When ordered K0.5Na0.5Si4 in P3m1 is calculated with HSE06, the calculated minimum vertical gap between the valence and conduction bands is 0.09 eV.

We ran HSE06 on CaBeCO3F2 in Pm and found that its calculated minimum vertical gap between the valence and conduction bands is 8.13 eV.

When SiTe2O6 in P2_1 is calculated with HSE06, the calculated minimum vertical gap between the valence and conduction bands is 4.77 eV.

When Si2O3ClF in P1 is calculated with HSE06, the calculated minimum vertical gap between the valence and conduction bands is 7.59 eV.

We ran HSE06 on Pt2BiKO6 in C2/m and found that its calculated minimum vertical gap between the valence and conduction bands is 1.57 eV.

We ran HSE06 on tetragonal CsN3 and found that its calculated minimum vertical gap between the valence and conduction bands is 5.49 eV.

When AuTl4Br3 in I-43m is calculated with HSE06, the calculated minimum vertical gap between the valence and conduction bands is 1.25 eV.

We ran r2SCAN on TiCu3CsSe4 in P2_1/m and found that its calculated minimum vertical gap between the valence and conduction bands is 1.66 eV.

When HfAuKTe3 in P2_1/m is calculated with r2SCAN, the calculated minimum vertical gap between the valence and conduction bands is 0.37 eV.

When C3Cl6 in Cm is calculated with HSE06, the calculated minimum vertical gap between the valence and conduction bands is 5.38 eV.

When Li5SeS2 in C2/m is calculated with HSE06, the calculated minimum vertical gap between the valence and conduction bands is 2.88 eV.

When Pr2O3 in R-3c is calculated with HSE06 (remark: 4f levels left out), the calculated minimum vertical gap between the valence and conduction bands is 5.55 eV.